Simulation summary

Calculations on R1 phase of Au3Zn with DFT-r2SCAN yield a permittivity at 633 nm (ε1) of -16 and a permittivity at 633 nm (ε2) of 7.8.
Calculations on orthorhombic ZrPdGa2 (space group Pnma, no. 62) with DFT-r2SCAN yield a permittivity at 633 nm (ε1) of 7.7 and a permittivity at 633 nm (ε2) of 31.